Ag1 As2 La1 (Imm2); r2SCAN+rVV10; crystal density 7.32 g/cm³; E_coh 4.34 eV atom⁻¹; total density of states (TDOS) at E_F 0.133 per eV per atom
MnCo2H3 (Cmmm); r²SCAN; magnetic moment per atom 1.01 Bohr magnetons per atom
Cu3 Sb4 Y3 (I4̄3d); r2SCAN+rVV10; theoretical E_gap 0.44 eV
Ru1 S6 Ta3 (P6₃22); r²SCAN; crystal density 8.10 g/cm³; energy relative to competing phases 9 meV/atom; E_coh 5.93 eV atom⁻¹; total density of states (TDOS) at E_F 0.36 per eV per atom
La5 Ni2 Sn1 (Cmcm); r²SCAN; V/N 29.2 Å³/atom
Eu1 Ge1 (Pnma); GGA-PBE; V/N 26.1 Å³/atom
Cu6TaNbSe8 (F-43m); r²SCAN; crystal density 5.88 g/cm³; energy relative to competing phases 0 meV/atom; E_coh 4.23 eV atom⁻¹
Fe2 N1 (Pnnm); GGA-PBE; magnetic moment per atom 0.00 Bohr magnetons per atom [measured: Fe2 N1 (ζ, Pbcn): saturation moment per atom 0.033 μB]